Within r2SCAN meta-GGA, Rb2SrPu2O7 in #139 is found to have a formation energy from the elements of -2.81 eV/atom. Within r²SCAN+rVV10, HfTe4Br6 in #2 is found to have a formation energy from the elements of -0.80 eV/atom. Within r2SCAN meta-GGA, Hf3Mn2Co in #47 is found to have a formation energy from the elements of -0.14 eV/atom. MgCd2As2 in #164 was studied in r2SCAN meta-GGA, where its formation energy from the elements equals -0.34 eV/atom. Within r²SCAN+rVV10, PdSbTe in P21/c is found to have a formation energy from the elements of -0.36 eV/atom. La5PdBi2 in #62 was studied in r²SCAN+rVV10, where its formation energy from the elements equals -0.89 eV/atom. TiNb14In in #123 was studied in r2SCAN meta-GGA, where its formation energy from the elements equals -0.01 eV/atom. Within r2SCAN meta-GGA, VPd3Au2 in C2/m is found to have a formation energy from the elements of -0.16 eV/atom. Within r2SCAN meta-GGA, HfTiPd2Cu2Al2 in #115 is found to have a formation energy from the elements of -0.58 eV/atom. Ca2RhGe2 in #127 was studied in r2SCAN meta-GGA, where its formation energy from the elements equals -0.71 eV/atom. RbBeScS3 in Cmcm was studied in r2SCAN meta-GGA, where its formation energy from the elements equals -1.75 eV/atom. SnGe in F-43m was studied in r2SCAN meta-GGA, where its formation energy from the elements equals 0.03 eV/atom. Sr2AgO2F2 in #139 was studied in r2SCAN meta-GGA, where its formation energy from the elements equals -2.76 eV/atom. Within r²SCAN+rVV10, Cs5PdAs2 in #194 is found to have a formation energy from the elements of -0.47 eV/atom. Within r2SCAN meta-GGA, RbBaPuO4 in I4mm is found to have a formation energy from the elements of -2.85 eV/atom. RbAlBP2O8(OH) in #14 was studied in r2SCAN meta-GGA, where its formation energy from the elements equals -2.54 eV/atom. Ag2SbBr6 in #58 was studied in r²SCAN+rVV10, where its formation energy from the elements equals -0.48 eV/atom. PdCl4 in #15 was studied in r²SCAN+rVV10, where its formation energy from the elements equals -0.55 eV/atom. Within r²SCAN+U+rVV10, CuMn2Br5 in #8 is found to have a formation energy from the elements of -0.89 eV/atom. Ti4GeSe8 in R-3m was studied in r2SCAN meta-GGA, where its formation energy from the elements equals -1.12 eV/atom. ordered Sr0.2Ca0.8Au in #123 was studied in r2SCAN meta-GGA, where its formation energy from the elements equals -0.80 eV/atom. KLiPa2Se5 in #140 was studied in r²SCAN+rVV10, where its formation energy from the elements equals -1.62 eV/atom. Within r2SCAN meta-GGA, MgAlVS4 in #74 is found to have a formation energy from the elements of -1.34 eV/atom. Within r²SCAN+rVV10, C14H10N2O9Re2 in #2 is found to have a formation energy from the elements of -0.46 eV/atom. LuPd5P in P4/mmm was studied in r2SCAN meta-GGA, where its formation energy from the elements equals -0.82 eV/atom. Within r2SCAN meta-GGA, Hf2ZrFe9 in R-3m is found to have a formation energy from the elements of -0.16 eV/atom. Sc4W2Si3C3 in #15 was studied in r2SCAN meta-GGA, where its formation energy from the elements equals -0.64 eV/atom. Within r²SCAN+rVV10, C6H9F6NdO9 in #2 is found to have a formation energy from the elements of -1.41 eV/atom. Within r2SCAN meta-GGA, KPb2P5O15 in Pc is found to have a formation energy from the elements of -2.24 eV/atom. Within r2SCAN meta-GGA, Ag6CuF8 in #12 is found to have a formation energy from the elements of -1.25 eV/atom. Within r²SCAN+U, Ra2MgNpO6 in #225 is found to have a formation energy from the elements of -3.14 eV/atom. Within r2SCAN meta-GGA, V16SiC4 in #12 is found to have a formation energy from the elements of -0.39 eV/atom.